Compound, Space group, System, Functional, Remark, Specific surface energy [J m⁻²]
Pt2PdB, Cmcm, "(100) surface, 6.7 Å film", HSE12s, doubtful: it includes the strain energy of another functional's geometry, 1.43
SnAg₂SSe₂, "Cmc2₁, No. 36", "(010) surface plane, 7.2 Å thick film", PBEsol, -, 0.15
PtCa₂O₄, "Pbam, No. 55", "(100) surface plane, 14.3 Å thick film", optB86b-vdW, doubtful: it includes the strain energy of another functional's geometry, 2.10
Co2Pd3Ni, P3m1, "(11-20) surface, 6.6 Å film", PET-OMat-S (machine-learned potential), -, 1.72
NiAl4, I4/mmm, "(110) surface, 5.9 Å film", HSE06, doubtful: it includes the strain energy of another functional's geometry, 1.37
Al₄ScY₃, "P4/mmm, No. 123", "(110) surface plane, 9.9 Å thick film", r2SCAN+D3(BJ)-ATM, -, 1.29
SnIr₂Sc₃, "P4/mmm, No. 123", "(110) surface plane, 8.8 Å thick film", LDA, doubtful: it includes the strain energy of another functional's geometry, 1.66
BiYO₄, "C2/c, No. 15", "(010) surface plane, 5.5 Å thick film", vdW-DF3-opt2, doubtful: it includes the strain energy of another functional's geometry, 1.42
fcc Rh, -, "(001) surface plane, 17.0 Å thick film", optB88-vdW, doubtful: it includes the strain energy of another functional's geometry, 2.65
PtY₅Te₄, "I4/mmm, No. 139", "(110) surface plane, 11.9 Å thick film", PBEsol, -, 0.55
CsRb2MgBr5, Immm, "(100) surface, 5.2 Å film", HISS, doubtful: it includes the strain energy of another functional's geometry, 0.12
Sr₄O₃F₂, "C2/m, No. 12", "(010) surface plane, 7.2 Å thick film", SevenNet-l3i5+D3(BJ) (machine-learned potential), -, 1.08
Ag₃RhCa₄, "R3̄m, No. 166", "(101̄0) surface plane, 7.3 Å thick film", HSE06, doubtful: it includes the strain energy of another functional's geometry, 0.70
PbZrO₄, "I4₁/a, No. 88", "(110) surface plane, 3.7 Å thick film", MACE-MPA-0 (machine-learned potential), -, 0.68
PtRh₂Ru, "I4̄m2, No. 119", "(100) surface plane, 3.8 Å thick film", TM, doubtful: it includes the strain energy of another functional's geometry, 3.04
KRbN₄, "C2/m, No. 12", "(010) surface plane, 8.9 Å thick film", LDA, doubtful: it includes the strain energy of another functional's geometry, 0.38
NbTaN, "P3̄m1, No. 164", "(112̄0) surface plane, 9.3 Å thick film", HSE06, doubtful: it includes the strain energy of another functional's geometry, 2.86
V5Ge, Cmmm, "(100) surface, 8.2 Å film", PET-OMAD-S (machine-learned potential), -, 2.35
NbTi5C6, C2/m, "(010) surface, 9.2 Å film", PBEsol, -, 3.90
In₆Ag₇, "R3̄m, No. 166", "(101̄1) surface plane, 9.6 Å thick film", PBEsol, -, 0.71
ZrS₂, "P2₁/m, No. 11", "(100) surface plane, 4.8 Å thick film", r2SCAN, -, 0.19
WIr, P4/mmm, "(110) surface, 11.7 Å film", LDA, doubtful: it includes the strain energy of another functional's geometry, 3.94
NiRhP, "P6̄2m, No. 189", "(101̄0) surface plane, 20.4 Å thick film", r2SCAN+rVV10, -, 2.01
AlPd₂Ba, "Pmmn, No. 59", "(100) surface plane, 8.6 Å thick film", MS-PBEl, doubtful: it includes the strain energy of another functional's geometry, 0.89
CaCdPb, P-62m, "(10-10) surface, 13.3 Å film", r2SCAN, -, 0.80
chalcopyrite SnZnN₂, "I4̄2d, No. 122", "(110) surface plane, 8.4 Å thick film", r2SCAN+SOC, -, 1.70
Rh₅W, "P6̄2m, No. 189", "(101̄0) surface plane, 4.1 Å thick film", MACE-MPA-0 (machine-learned potential), -, 2.38
Bi₂CuY, "P4/nmm, No. 129", "(100) surface plane, 9.0 Å thick film", r2SCAN, -, 0.66
SrAgCu2Sb2, P-3m1, "(10-10) surface, 11.4 Å film", PBEsol, -, 0.86
BiIn₂Ti₅, "I4/mmm, No. 139", "(100) surface plane, 4.2 Å thick film", PBEsol, -, 1.41
HfB, "Cmcm, No. 63", "(100) surface plane, 10.5 Å thick film", BEEF-vdW, doubtful: it includes the strain energy of another functional's geometry, 3.01
PdRbF₆, "R3̄m, No. 166", "(112̄0) surface plane, 3.9 Å thick film", PBEsol, -, 0.09